Calculated properties

We ran harmonic transition-state theory on RPBE//rev-vdW-DF2 on the PO(a) → O(a) + P(a) dissociation step on the Rh(211) facet and found that its lg(k_fwd/s⁻¹) at 200 °C is 1.4, its lg(k_fwd/s⁻¹) at 300 °C is 3.3, its lg(k_fwd/s⁻¹) at 400 °C is 4.7 and its log10 k_b (s⁻¹ per site, unit coverages) at 300 °C is 2.4.
When loss of one H atom from adsorbed CH₃CCH to the surface, forming CH₃CC* and H*, on Si-terminated CoSi₂(111) is calculated with harmonic transition-state theory on optB88-vdW//rev-vdW-DF2 (remark: the same calculation in rev-vdW-DF2 missed its lab check on barriers; a much lower path may exist), the lg(k_fwd/s⁻¹) at 200 °C is -3.5, the lg(k_fwd/s⁻¹) at 300 °C is -0.5, the lg(k_fwd/s⁻¹) at 400 °C is 1.6, the log10 k_b (s⁻¹ per site, unit coverages) at 300 °C is 5.3 and the log10 of the reaction probability per incident gas molecule at 300 °C is 0.0.
We ran harmonic transition-state theory on RPBE//rev-vdW-DF2 on the surface reaction CHC(ads) + O(ads) → C2(ads) + OH(ads) on Ir(211) and found that its log10 of the forward rate constant in s⁻¹ at 200 °C, per site at unit coverages is -11.6, its log10 of the forward rate constant in s⁻¹ at 300 °C, per site at unit coverages is -7.3, its log10 of the forward rate constant in s⁻¹ at 400 °C, per site at unit coverages is -4.2 and its log10 k_b (s⁻¹ per site, unit coverages) at 300 °C is -2.9.
We ran harmonic transition-state theory on r2SCAN+rVV10//rev-vdW-DF2 on the reaction acac* → CH3C(CH)O* + CH3CO* on Al/Rh-terminated RhAl(110) (acac: acetylacetonate) (remark: the same calculation in rev-vdW-DF2 missed its lab check on barriers) and found that its lg(k_fwd/s⁻¹) at 200 °C is 7.0, its lg(k_fwd/s⁻¹) at 300 °C is 8.2, its lg(k_fwd/s⁻¹) at 400 °C is 9.0 and its log10 k_b (s⁻¹ per site, unit coverages) at 300 °C is 6.1.
We ran harmonic transition-state theory on RPBE//rev-vdW-DF2 on the carbon-depositing step CNH* → NH* + C* on silicon-terminated Mo₅Si₃(110) and found that its lg(k_fwd/s⁻¹) at 200 °C is -3.9, its lg(k_fwd/s⁻¹) at 300 °C is -1.0, its lg(k_fwd/s⁻¹) at 400 °C is 1.0 and its log10 k_b (s⁻¹ per site, unit coverages) at 300 °C is -3.7.
When the reaction Al(N(CH3)2)(CH3)* → Al(N(CH3)2)* + CH3* on Mo(110) is calculated with harmonic transition-state theory on optB88-vdW//rev-vdW-DF2 (remark: the same calculation in rev-vdW-DF2 missed its lab check on barriers), the lg(k_fwd/s⁻¹) at 200 °C is 5.1, the lg(k_fwd/s⁻¹) at 300 °C is 6.1, the lg(k_fwd/s⁻¹) at 400 °C is 6.8 and the log10 k_b (s⁻¹ per site, unit coverages) at 300 °C is 6.4.
We ran harmonic transition-state theory on optB88-vdW//rev-vdW-DF2 on the dissociation of adsorbed CH₂CHCHCH₂ into adsorbed CH₂CHCHCH and H on Ru(0001) (remark: the same calculation in rev-vdW-DF2 missed its lab check on barriers) and found that its lg(k_fwd/s⁻¹) at 200 °C is 9.9, its lg(k_fwd/s⁻¹) at 300 °C is 10.5, its lg(k_fwd/s⁻¹) at 400 °C is 10.9, its log10 k_b (s⁻¹ per site, unit coverages) at 300 °C is 7.3 and its log10 of the reaction probability per incident gas molecule at 300 °C is 0.0.
We ran harmonic transition-state theory on RPBE//rev-vdW-DF2 on the decomposition of adsorbed cyclo[CH₂CHCHCHCHCHCHCH] to adsorbed cyclo[CCH₂CHCHCHCHCHCH] and adsorbed H on Si-terminated PtSi(011) (cell axes b < a < c) and found that its lg(k_fwd/s⁻¹) at 200 °C is 7.9, its lg(k_fwd/s⁻¹) at 300 °C is 8.9, its lg(k_fwd/s⁻¹) at 400 °C is 9.7 and its log10 k_b (s⁻¹ per site, unit coverages) at 300 °C is 1.2.
When the reaction CH3Cl* → CH3* + Cl* on Mo/N-terminated β-Mo2N(001) is calculated with harmonic transition-state theory on r2SCAN+rVV10//rev-vdW-DF2 (remark: the same calculation in rev-vdW-DF2 missed its lab check on barriers; may include the slab's own magnetism), the lg(k_fwd/s⁻¹) at 200 °C is 11.6, the lg(k_fwd/s⁻¹) at 300 °C is 12.0, the lg(k_fwd/s⁻¹) at 400 °C is 12.4, the log10 k_b (s⁻¹ per site, unit coverages) at 300 °C is -6.1 and the log10 of the reaction probability per incident gas molecule at 300 °C is 0.0.
We ran harmonic transition-state theory on rev-vdW-DF2 on the reaction chain-C6* → 2 CCC* on Al/Sc-terminated Al3Sc(111) (chain-C6: a chain of bare carbon atoms) (remark: this method missed its lab check on barriers) and found that its lg(k_fwd/s⁻¹) at 200 °C is -1.6, its lg(k_fwd/s⁻¹) at 300 °C is 1.0, its lg(k_fwd/s⁻¹) at 400 °C is 2.8 and its log10 k_b (s⁻¹ per site, unit coverages) at 300 °C is -0.1.
When the surface reaction SiBrI(ads) → SiBr(ads) + I(ads) on C49-TiSi₂(021) with Si termination (lattice parameters a < c < b) is calculated with harmonic transition-state theory on r2SCAN+rVV10//rev-vdW-DF2 (remark: the same calculation in rev-vdW-DF2 missed its lab check on barriers; the saddle has no imaginary mode on a rigid slab), the lg(k_fwd/s⁻¹) at 200 °C is 12.0, the lg(k_fwd/s⁻¹) at 300 °C is 12.1, the lg(k_fwd/s⁻¹) at 400 °C is 12.1 and the log10 k_b (s⁻¹ per site, unit coverages) at 300 °C is 3.0.
We ran harmonic transition-state theory on r2SCAN+rVV10//rev-vdW-DF2 on WO₂(CH₃)Cl* → WO₂Cl* + CH₃* on W(110) (remark: the same calculation in rev-vdW-DF2 missed its lab check on barriers; an earlier saddle may be higher; the saddle is mainly another motion than the bond's breaking) and found that its lg(k_fwd/s⁻¹) at 200 °C is 7.5, its lg(k_fwd/s⁻¹) at 300 °C is 8.3, its lg(k_fwd/s⁻¹) at 400 °C is 8.8 and its log10 k_b (s⁻¹ per site, unit coverages) at 300 °C is 2.5.
We ran harmonic transition-state theory on RPBE//rev-vdW-DF2 on the reaction cyclo[CH2CH2CH2CH2CH2]* → cyclo[CH2CH2CH2CH2CH]* + H* on Al-terminated θ-CuAl2(001) (remark: the reactant is unbound in this method, so this means little) and found that its lg(k_fwd/s⁻¹) at 200 °C is -2.4, its lg(k_fwd/s⁻¹) at 300 °C is 0.1 and its lg(k_fwd/s⁻¹) at 400 °C is 1.8.
We ran harmonic transition-state theory on r2SCAN+rVV10//rev-vdW-DF2 on loss of one Br atom from adsorbed AlH₃Br to the surface, forming AlH₃* and Br*, on Al-terminated Al₃Ta(110) (remark: the same calculation in rev-vdW-DF2 missed its lab check on barriers) and found that its lg(k_fwd/s⁻¹) at 200 °C is 11.3, its lg(k_fwd/s⁻¹) at 300 °C is 11.6, its lg(k_fwd/s⁻¹) at 400 °C is 11.9 and its log10 k_b (s⁻¹ per site, unit coverages) at 300 °C is 11.0.
We ran harmonic transition-state theory on r2SCAN+rVV10//rev-vdW-DF2 on the reaction Al(EtCp)* → Al* + (EtCp)* on Al/Ir-terminated IrAl(110) (remark: the same calculation in rev-vdW-DF2 missed its lab check on barriers; the saddle has no imaginary mode on a rigid slab) and found that its lg(k_fwd/s⁻¹) at 200 °C is -1.4, its lg(k_fwd/s⁻¹) at 300 °C is 1.0, its lg(k_fwd/s⁻¹) at 400 °C is 2.6, its log10 k_b (s⁻¹ per site, unit coverages) at 300 °C is 6.3 and its log10 of the reaction probability per incident gas molecule at 300 °C is 0.0.
When the elementary step *WO → *W + *O on the Si-terminated tetragonal WSi₂(112) surface is calculated with harmonic transition-state theory on RPBE//rev-vdW-DF2 (remark: the saddle has no imaginary mode on a rigid slab; a much lower path may exist), the lg(k_fwd/s⁻¹) at 200 °C is -9.5, the lg(k_fwd/s⁻¹) at 300 °C is -5.7 and the lg(k_fwd/s⁻¹) at 400 °C is -3.0.
We ran harmonic transition-state theory on RPBE//rev-vdW-DF2 on the cleavage of adsorbed CNH into NH* and C* at the CsCl-type RuSi(110) surface terminated by Ru and Si atoms and found that its lg(k_fwd/s⁻¹) at 200 °C is -13.8, its lg(k_fwd/s⁻¹) at 300 °C is -9.5, its lg(k_fwd/s⁻¹) at 400 °C is -6.5 and its log10 k_b (s⁻¹ per site, unit coverages) at 300 °C is 0.1.
We ran harmonic transition-state theory on r2SCAN+rVV10//rev-vdW-DF2 on the surface reaction cyclo[CH(SiI₃)CHCHCHCH](ads) → cyclo[CH(SiI₂)CHCHCHCH](ads) + I(ads) on MnP-type RhSi(011) (Si termination, b < a < c setting) (remark: the same calculation in rev-vdW-DF2 missed its lab check on barriers; the barrier may be too low, as DFT didn't follow the whole path) and found that its lg(k_fwd/s⁻¹) at 200 °C is 4.1, its lg(k_fwd/s⁻¹) at 300 °C is 5.6, its lg(k_fwd/s⁻¹) at 400 °C is 6.7, its log10 k_b (s⁻¹ per site, unit coverages) at 300 °C is -14.0 and its log10 of the reaction probability per incident gas molecule at 300 °C is 0.0.
When the reaction ring-C6* → chain-C6* on Al-terminated γ-TiAl(110) (chain-C6: a chain of bare carbon atoms, ring-C6: a ring of bare carbon atoms) is calculated with harmonic transition-state theory on optB88-vdW//rev-vdW-DF2 (remark: the same calculation in rev-vdW-DF2 missed its lab check on barriers; the surface itself rearranges), the lg(k_fwd/s⁻¹) at 200 °C is 8.5, the lg(k_fwd/s⁻¹) at 300 °C is 9.4, the lg(k_fwd/s⁻¹) at 400 °C is 10.0 and the log10 k_r (s⁻¹) for the reverse reaction at 300 °C is -7.5.
When ligand-to-surface H transfer converting Ru(CH₃CH(CH₂)CH₃)F₄* to Ru(CH₃C(CH₂)CH₃)F₄* + H* on RuAl(100) (Al-terminated) is calculated with harmonic transition-state theory on optB88-vdW//rev-vdW-DF2 (remark: the same calculation in rev-vdW-DF2 missed its lab check on barriers), the lg(k_fwd/s⁻¹) at 200 °C is -6.2, the lg(k_fwd/s⁻¹) at 300 °C is -2.8, the lg(k_fwd/s⁻¹) at 400 °C is -0.5 and the log10 k_b (s⁻¹ per site, unit coverages) at 300 °C is -6.6.
We ran harmonic transition-state theory on RPBE//rev-vdW-DF2 on the elementary step Si₃H₈* + Cl* → SiH₃SiH₂SiH₂* + HCl* on Ni/Si-terminated NiSi(111) and found that its log10 of the forward rate constant in s⁻¹ at 200 °C, per site at unit coverages is -2.0, its log10 of the forward rate constant in s⁻¹ at 300 °C, per site at unit coverages is 0.4, its log10 of the forward rate constant in s⁻¹ at 400 °C, per site at unit coverages is 2.1 and its log10 k_b (s⁻¹ per site, unit coverages) at 300 °C is 6.5.
We ran harmonic transition-state theory on r2SCAN+rVV10//rev-vdW-DF2 on the reaction Al(iPr-amd)(C2H5)* → Al(iPr-amd)* + C2H5* on Al/Co-terminated CoAl(110) (iPr-amd: N,N'-diisopropylacetamidinate) (remark: the same calculation in rev-vdW-DF2 missed its lab check on barriers; the slab's lower magnetic state isn't used) and found that its lg(k_fwd/s⁻¹) at 200 °C is 13.0, its lg(k_fwd/s⁻¹) at 300 °C is 13.1, its lg(k_fwd/s⁻¹) at 400 °C is 13.1 and its log10 k_b (s⁻¹ per site, unit coverages) at 300 °C is 5.8.
We ran harmonic transition-state theory on r2SCAN+rVV10//rev-vdW-DF2 on the reaction cyclo[C(CCH2)CCHCHCH]* → cyclo[CCCHCHCH]* + CH2C* on Si-terminated NiSi2(111) (remark: the same calculation in rev-vdW-DF2 missed its lab check on barriers) and found that its lg(k_fwd/s⁻¹) at 200 °C is -4.1, its lg(k_fwd/s⁻¹) at 300 °C is -1.1, its lg(k_fwd/s⁻¹) at 400 °C is 1.0 and its log10 k_b (s⁻¹ per site, unit coverages) at 300 °C is 4.1.
When Ti(CH₃)Cl₃(a) → Ti(CH₂)Cl₃(a) + H(a) on TiN(100)-N/Ti is calculated with harmonic transition-state theory on rev-vdW-DF2 (remark: this method missed its lab check on barriers), the lg(k_fwd/s⁻¹) at 200 °C is -1.0, the lg(k_fwd/s⁻¹) at 300 °C is 1.4, the lg(k_fwd/s⁻¹) at 400 °C is 3.1, the log10 k_b (s⁻¹ per site, unit coverages) at 300 °C is 9.4 and the log10 of the reaction probability per incident gas molecule at 300 °C is 0.0.